DFT results

Task: estimate the r2SCAN shifted to the HSE06 gap result for AgYF4 [I41/amd, #141].
Answer: static index of refraction (electronic only) 1.58, electronic dielectric constant 2.49, refractive index n (λ = 589 nm) 1.59, static electronic birefringence 0.001, Δn(589 nm) 0.001 and Abbe value 74

Task: estimate the r²SCAN result for RhRuGdGe2 [I-4m2, #119].
Answer: minimum rhodium–germanium bond distance d_min 2.43 Å, minimum ruthenium–germanium bond distance d_min 2.43 Å and minimum gadolinium–germanium bond distance d_min 3.23 Å

Task: estimate the r²SCAN result for Rh2Sc3Ge4 [C2/m, #12].
Answer: electron occupation of the 3d subshell per scandium atom 1.9, centre of gravity of the occupied Sc 3d states with respect to the Fermi energy -2.21 eV, electron occupation of the 4d subshell per rhodium atom 8.4, centre of gravity of the occupied Rh 4d states with respect to the Fermi energy -3.17 eV, electron occupation of the 4s subshell per germanium atom 1.4 and centre of gravity of the occupied Ge 4s states with respect to the Fermi energy -9.29 eV

Task: estimate the r²SCAN result for Ir2Sr13 [P-1, #2].
Answer: volume per atom 49.0 Å³/atom

Q: What does r²SCAN give for PdCu2AsSe4 [I-4, #82]?
A: The minimum copper–selenium bond distance d_min is 2.39 Å, the minimum palladium–selenium bond distance d_min is 2.46 Å and the minimum arsenic–selenium bond distance d_min is 2.49 Å.

Q: What does r2SCAN+rVV10 give for HgKI3 [Pna21, #33]?
A: The m_e* along c is 0.44 mₑ, the b-axis electron effective mass is 0.57 mₑ and the electron mass parallel to the a-axis is 0.61 mₑ.

Q: What does r2SCAN+rVV10 shifted to the HSE06 gap give for NpAuKSe3 [Cmcm, #63]?
A: The static index of refraction (electronic only) is 2.70, the electronic dielectric constant is 7.30, the refractive index n (λ = 589 nm) is 3.21, the static electronic birefringence is 0.416, the Δn(589 nm) is 0.749 and the direct absorption onset at α = 1 μm⁻¹ is 1.81 eV.

Task: estimate the r²SCAN result for In2MgF4 [C2/c, #15].
Answer: C46 0.0 GPa

Q: What does r²SCAN give for HgMgPbF6 [P-31c, #163]?
A: The formation energy per atom is -2.62 eV atom⁻¹.

Task: estimate the HSE result for Sn2AgNaBr6 [R3, #146].
Answer: calculated minimum direct band gap 3.16 eV, calculated energy gap including spin-orbit interaction 2.87 eV and calculated SOC-corrected minimum direct gap 2.89 eV

Task: estimate the r²SCAN result for IrFeMn2 [I-4m2, #119].
Answer: minimum manganese–iron bond distance d_min 2.66 Å, minimum manganese–iridium bond distance d_min 2.66 Å and NN Mn–Mn separation 2.66 Å

Task: estimate the r²SCAN result for GaInCu2O4 [P-3m1, #164].
Answer: energy separation between the two highest valence bands 0.00 eV